Calculated properties

When polar orthorhombic (Pca21) HfO2 with Y on 6.25% of the cation sites and Ta on 6.25% of the cation sites (-2% biaxial strain relative to the polar phase's (001) plane, lowest-energy orientation for this phase, one Hf28Y2Ta2O64 SQS cell) is calculated with r2SCAN+rVV10 (remark: not checked against measurements), the shortest edge of the pseudocubic cell is 4.929 Å, the middle edge of the pseudocubic cell is 5.134 Å and the longest edge of the pseudocubic cell is 5.257 Å. We ran DFT (r2SCAN) on monoclinic Hf0.5Zr0.5O2 of space group P21/c doped with Al (6.25% of cation sites) and Ti (3.12% of cation sites), compensated by vacancies on 1.56% of O sites (cell and ions relaxed to zero stress, single Zr15Hf14Al2TiO63 SQS cell) (remark: not checked against measurements) and found that its shortest edge of the pseudocubic cell is 5.122 Å, its middle edge of the pseudocubic cell is 5.145 Å and its longest edge of the pseudocubic cell is 5.325 Å. We ran r2SCAN+rVV10 on tetragonal (P42/nmc) Hf0.5Zr0.5O2 with Sr on 3.12% of the cation sites, compensating vacancies on 1.56% of the O sites and uncompensated vacancies on 1.56% of the O sites (stress-free, one quasi-random Zr16Hf15SrO62 cell) (remark: not checked against measurements; the tetragonal cell is distorted, and is tetragonal only on average) and found that its shortest edge of the pseudocubic cell is 5.093 Å, its middle edge of the pseudocubic cell is 5.097 Å and its longest edge of the pseudocubic cell is 5.160 Å. We ran DFT (PBEsol) on non-polar orthorhombic HfO2 (space group Pbcn) doped with 6.25 cat.% Tm and charge-balanced by oxygen vacancies on 1.56% of oxygen sites (cell and ions relaxed to zero stress, single Hf30Tm2O63 SQS cell) (remark: not checked against measurements) and found that its shortest edge of the pseudocubic cell is 4.943 Å, its middle edge of the pseudocubic cell is 5.206 Å and its longest edge of the pseudocubic cell is 5.680 Å. We ran r2SCAN+rVV10 on Pca2₁ Hf0.5Zr0.5O2 with 12.5% Y on cation sites, compensated by vacancies on 3.12% of O sites (-2% biaxial strain relative to the polar phase's (111) plane, lowest-energy orientation for this phase, one Hf14Zr14Y4O62 SQS cell) (remark: not checked against measurements) and found that its shortest edge of the pseudocubic cell is 5.066 Å, its middle edge of the pseudocubic cell is 5.101 Å and its longest edge of the pseudocubic cell is 5.208 Å. We ran DFT-LDA on Sr-doped antipolar orthorhombic Pbca Hf0.5Zr0.5O2 with 3.12% Sr on the cation sites and 1.56% charge-compensating O vacancies on the O sites (-2% biaxial strain relative to the polar phase's (111) plane, lowest-energy orientation for this phase, one Zr16Hf15SrO63 SQS cell) (remark: not checked against measurements) and found that its shortest edge of the pseudocubic cell is 4.948 Å, its middle edge of the pseudocubic cell is 5.012 Å and its longest edge of the pseudocubic cell is 5.165 Å. When Mg-doped antipolar orthorhombic Pbca Hf0.25Zr0.75O2 with 3.12% Mg on the cation sites and 1.56% charge-compensating O vacancies on the O sites (cell and ions relaxed to zero stress, single Zr24Hf7MgO63 SQS cell) is calculated with DFT (PBEsol) (remark: not checked against measurements), the shortest edge of the pseudocubic cell is 5.013 Å, the middle edge of the pseudocubic cell is 5.077 Å and the longest edge of the pseudocubic cell is 5.233 Å. We ran DFT (r2SCAN) on antipolar orthorhombic (Pbca) HfO2 with Ba on 6.25% of the cation sites and compensating vacancies on 3.12% of the O sites (clamped to the polar phase's (111) plane at 0% biaxial strain, in its own lowest orientation, one quasi-random Hf30Ba2O62 cell) (remark: not checked against measurements) and found that its shortest edge of the pseudocubic cell is 5.010 Å, its middle edge of the pseudocubic cell is 5.133 Å and its longest edge of the pseudocubic cell is 5.290 Å. We ran r2SCAN+rVV10 on Pca2₁ ZrO2 (in-plane cell vectors of the polar phase's (011) plane scaled by +3% biaxial strain, own orientation of lowest energy) (remark: not checked against measurements) and found that its shortest edge of the pseudocubic cell is 5.074 Å, its middle edge of the pseudocubic cell is 5.114 Å and its longest edge of the pseudocubic cell is 5.429 Å. When (Y, P) co-doped monoclinic Hf0.5Zr0.5O2 (P21/c) with 6.25% Y and 6.25% P on the cation sites (cell and ions relaxed to zero stress, single Hf14Zr14Y2P2O64 SQS cell) is calculated with DFT-LDA (remark: not checked against measurements), the shortest edge of the pseudocubic cell is 5.112 Å, the middle edge of the pseudocubic cell is 5.136 Å and the longest edge of the pseudocubic cell is 5.304 Å. We ran DFT (PBEsol) on (Sc, Mo) co-doped monoclinic ZrO2 (P21/c) with 12.5% Sc and 6.25% Mo on the cation sites (cell and ions relaxed to zero stress, single Zr26Sc4Mo2O64 SQS cell) (remark: not checked against measurements) and found that its shortest edge of the pseudocubic cell is 5.103 Å, its middle edge of the pseudocubic cell is 5.192 Å and its longest edge of the pseudocubic cell is 5.268 Å. When Hf0.5Zr0.5O2, tetragonal, S.G. P42/nmc, cation sites 3.12% Sr and 6.25% Ta (cell and ions relaxed to zero stress, single Zr15Hf14Ta2SrO64 SQS cell) is calculated with hybrid DFT (HSE06) (remark: not checked against measurements; the tetragonal cell is distorted, and is tetragonal only on average), the shortest edge of the pseudocubic cell is 5.098 Å, the middle edge of the pseudocubic cell is 5.100 Å and the longest edge of the pseudocubic cell is 5.181 Å. We ran DFT (r2SCAN) on non-polar orthorhombic (Pbcn) HfO2 with Gd on 6.25% of the cation sites and compensating vacancies on 1.56% of the O sites (clamped to the polar phase's (001) plane at -3% biaxial strain, in its own lowest orientation, one quasi-random Hf30Gd2O63 cell) (remark: not checked against measurements) and found that its shortest edge of the pseudocubic cell is 4.898 Å, its middle edge of the pseudocubic cell is 5.109 Å and its longest edge of the pseudocubic cell is 5.798 Å. When Ti:HfO2 in the non-polar Pbcn phase, 12.5% Ti on cation sites (0% biaxial strain relative to the polar phase's (001) plane, lowest-energy orientation for this phase, one Hf28Ti4O64 SQS cell) is calculated with DFT-LDA (remark: not checked against measurements), the shortest edge of the pseudocubic cell is 4.937 Å, the middle edge of the pseudocubic cell is 5.156 Å and the longest edge of the pseudocubic cell is 5.514 Å. We ran DFT (r2SCAN) on Pca2₁ ZrO2 with 6.25% Ga on cation sites, compensated by vacancies on 1.56% of O sites (-1% biaxial strain relative to the polar phase's (001) plane, lowest-energy orientation for this phase, one Zr30Ga2O63 SQS cell) (remark: not checked against measurements) and found that its shortest edge of the pseudocubic cell is 5.011 Å, its middle edge of the pseudocubic cell is 5.121 Å and its longest edge of the pseudocubic cell is 5.228 Å. We ran DFT (r2SCAN) on Hf0.25Zr0.75O2 with the monoclinic P21/c structure, Mg acceptors on 6.25% of the cation sublattice, O-site vacancies (3.12%) providing charge compensation (cell and ions relaxed to zero stress, single Zr23Hf7Mg2O62 SQS cell) (remark: not checked against measurements) and found that its shortest edge of the pseudocubic cell is 5.148 Å, its middle edge of the pseudocubic cell is 5.183 Å and its longest edge of the pseudocubic cell is 5.317 Å. When (Y, V):ZrO2, antipolar orthorhombic Pbca, Y/(all cations) = 3.12%, V/(all cations) = 3.12% (cell and ions relaxed to zero stress, single Zr30YVO64 SQS cell) is calculated with DFT-LDA (remark: not checked against measurements), the shortest edge of the pseudocubic cell is 4.983 Å, the middle edge of the pseudocubic cell is 5.029 Å and the longest edge of the pseudocubic cell is 5.206 Å. When ZrO2 with the monoclinic P21/c structure, Al acceptors on 12.5% of the cation sublattice, O-site vacancies (3.12%) providing charge compensation (0% biaxial strain relative to the polar phase's (001) plane, lowest-energy orientation for this phase, one Zr28Al4O62 SQS cell) is calculated with DFT (PBEsol) (remark: not checked against measurements), the shortest edge of the pseudocubic cell is 5.019 Å, the middle edge of the pseudocubic cell is 5.225 Å and the longest edge of the pseudocubic cell is 5.248 Å. When non-polar orthorhombic (Pbcn) HfO2 with Sr on 3.12% of the cation sites, compensating vacancies on 1.56% of the O sites and uncompensated vacancies on 3.12% of the O sites (stress-free, one quasi-random Hf31SrO61 cell) is calculated with DFT (r2SCAN) (remark: not checked against measurements; an electronic state is unsure), the shortest edge of the pseudocubic cell is 4.925 Å, the middle edge of the pseudocubic cell is 5.226 Å and the longest edge of the pseudocubic cell is 5.718 Å. We ran DFT-LDA on Y-doped antipolar orthorhombic Pbca Hf0.75Zr0.25O2 with 12.5% Y on the cation sites and 3.12% charge-compensating O vacancies on the O sites (cell and ions relaxed to zero stress, single Hf21Zr7Y4O62 SQS cell) and found that its shortest edge of the pseudocubic cell is 5.008 Å, its middle edge of the pseudocubic cell is 5.067 Å and its longest edge of the pseudocubic cell is 5.198 Å. We ran DFT (r2SCAN) on monoclinic (P21/c) HfO2 with Ca on 6.25% of the cation sites and Nb on 12.5% of the cation sites (stress-free, one quasi-random Hf26Nb4Ca2O64 cell) (remark: not checked against measurements) and found that its shortest edge of the pseudocubic cell is 5.116 Å, its middle edge of the pseudocubic cell is 5.187 Å and its longest edge of the pseudocubic cell is 5.287 Å. When antipolar orthorhombic (Pbca) ZrO2 with Al on 6.25% of the cation sites and V on 6.25% of the cation sites (stress-free, one quasi-random Zr28Al2V2O64 cell) is calculated with DFT (PBEsol) (remark: not checked against measurements), the shortest edge of the pseudocubic cell is 4.972 Å, the middle edge of the pseudocubic cell is 5.041 Å and the longest edge of the pseudocubic cell is 5.200 Å. When Ba-doped antipolar orthorhombic Pbca Hf0.5Zr0.5O2 with 3.12% Ba on the cation sites and 1.56% charge-compensating O vacancies on the O sites (+3% biaxial strain relative to the polar phase's (001) plane, lowest-energy orientation for this phase, one Zr16Hf15BaO63 SQS cell) is calculated with DFT-LDA (remark: not checked against measurements), the shortest edge of the pseudocubic cell is 4.857 Å, the middle edge of the pseudocubic cell is 5.149 Å and the longest edge of the pseudocubic cell is 5.374 Å. We ran DFT (r2SCAN) on antipolar orthorhombic (Pbca) Hf0.25Zr0.75O2 with Ba on 3.12% of the cation sites and compensating vacancies on 1.56% of the O sites (stress-free, one quasi-random Zr24Hf7BaO63 cell) (remark: not checked against measurements) and found that its shortest edge of the pseudocubic cell is 5.041 Å, its middle edge of the pseudocubic cell is 5.123 Å and its longest edge of the pseudocubic cell is 5.284 Å. We ran hybrid DFT (HSE06) on t-HfO2:Eu (P42/nmc) with 18.8% Eu on the cation sublattice and 4.69% charge-compensating V_O on the O sublattice (cell and ions relaxed to zero stress, single Hf26Eu6O61 SQS cell) (remark: not checked against measurements; the tetragonal cell is distorted, and is tetragonal only on average; nearer to cubic than to tetragonal) and found that its shortest edge of the pseudocubic cell is 5.153 Å, its middle edge of the pseudocubic cell is 5.157 Å and its longest edge of the pseudocubic cell is 5.168 Å. We ran DFT-LDA on polar orthorhombic (Pca21) HfO2 with Er on 6.25% of the cation sites and compensating vacancies on 1.56% of the O sites (clamped to the polar phase's (111) plane at -2% biaxial strain, in its own lowest orientation, one quasi-random Hf30Er2O63 cell) (remark: not checked against measurements) and found that its shortest edge of the pseudocubic cell is 4.966 Å, its middle edge of the pseudocubic cell is 4.995 Å and its longest edge of the pseudocubic cell is 5.145 Å. We ran DFT (PBEsol) on Y-doped antipolar orthorhombic Pbca ZrO2 with 12.5% Y on the cation sites and 3.12% charge-compensating O vacancies on the O sites (-2% biaxial strain relative to the polar phase's (001) plane, lowest-energy orientation for this phase, one Zr28Y4O62 SQS cell) (remark: not checked against measurements) and found that its shortest edge of the pseudocubic cell is 4.988 Å, its middle edge of the pseudocubic cell is 5.163 Å and its longest edge of the pseudocubic cell is 5.286 Å. We ran hybrid DFT (HSE06) on monoclinic (P21/c) Hf0.75Zr0.25O2 with Sc on 12.5% of the cation sites and compensating vacancies on 3.12% of the O sites (stress-free, one quasi-random Hf21Zr7Sc4O62 cell) (remark: not checked against measurements) and found that its shortest edge of the pseudocubic cell is 5.148 Å, its middle edge of the pseudocubic cell is 5.163 Å and its longest edge of the pseudocubic cell is 5.300 Å. We ran DFT (PBEsol) on polar orthorhombic (Pca21) HfO2 with Nd on 6.25% of the cation sites and compensating vacancies on 1.56% of the O sites (clamped to the polar phase's (001) plane at 0% biaxial strain, in its own lowest orientation, one quasi-random Hf30Nd2O63 cell) (remark: not checked against measurements) and found that its shortest edge of the pseudocubic cell is 5.041 Å, its middle edge of the pseudocubic cell is 5.081 Å and its longest edge of the pseudocubic cell is 5.254 Å. When N:Hf0.5Zr0.5O2 (antipolar Pbca, N on 3.12% of anion sites, compensating V_O on 1.56% of O sites) (0% biaxial strain relative to the polar phase's (111) plane, lowest-energy orientation for this phase, one Hf16Zr16O61N2 SQS cell) is calculated with DFT-LDA (remark: not checked against measurements), the shortest edge of the pseudocubic cell is 4.993 Å, the middle edge of the pseudocubic cell is 5.030 Å and the longest edge of the pseudocubic cell is 5.191 Å. When C:Hf0.5Zr0.5O2 (antipolar Pbca, C on 3.12% of anion sites, compensating V_O on 3.12% of O sites) (cell and ions relaxed to zero stress, single Hf16Zr16C2O60 SQS cell) is calculated with DFT-LDA (remark: not checked against measurements), the shortest edge of the pseudocubic cell is 5.000 Å, the middle edge of the pseudocubic cell is 5.041 Å and the longest edge of the pseudocubic cell is 5.169 Å. We ran DFT (r2SCAN) on polar orthorhombic (Pca21) HfO2 with Sc on 6.25% of the cation sites and compensating vacancies on 1.56% of the O sites (clamped to the polar phase's (001) plane at 0% biaxial strain, in its own lowest orientation, one quasi-random Hf30Sc2O63 cell) (remark: not checked against measurements) and found that its shortest edge of the pseudocubic cell is 5.030 Å, its middle edge of the pseudocubic cell is 5.070 Å and its longest edge of the pseudocubic cell is 5.240 Å.